When a surface Ti atom (bonded to 5 N, and to B of the adsorbate; 0.1 Å below the adsorbate-free surface's top heavy atom) beside the adsorbed product of the step BCl3 → BCl2* + Cl* on clean (100) surface of TiN (θ = 0.86 nm⁻²) is calculated with r2SCAN ΔSCF on r2SCAN+rVV10 geometries (remark: its lab check passed, but had no case like this; the product may have lower forms), the Ti 2p3/2 BE shift from the substrate signal is -0.05 eV, the Ti 2p3/2 BE shift from the substrate line (initial-state part only) is -0.22 eV and the ΔBE_final(Ti 2p3/2) vs. substrate peak is 0.17 eV.
We ran PBEsol ΔSCF on r2SCAN+rVV10 geometries on a surface Ti atom (bonded to H and 8 Si; level with the adsorbate-free surface's top heavy atom) beside intact adsorbed SiH(NMe2)3 on clean C54-TiSi$_2$(001) (θ = 0.64 nm⁻²) (remark: its lab check passed, but had no case like this; the thin slab distorts; the surface is metastable, as it has a lower form) and found that its Ti 2p3/2 BE shift from the substrate signal is 0.43 eV.
When a surface Ti atom (bonded to 5 O, and to Cl of the adsorbate; 0.8 Å below the adsorbate-free surface's top heavy atom) beside intact adsorbed Cl2 on bare, unpassivated (101) surface of the anatase polymorph of TiO$_2$ (θ = 0.86 nm⁻²) is calculated with r2SCAN ΔSCF on r2SCAN+rVV10 geometries (remark: its lab check passed, but had no case like this; less sure for a transition metal in a compound), the Ti 2p3/2 BE shift from the substrate signal is -0.11 eV, the Ti 2p3/2 BE shift from the substrate line (initial-state part only) is -0.33 eV and the ΔBE_final(Ti 2p3/2) vs. substrate peak is 0.22 eV.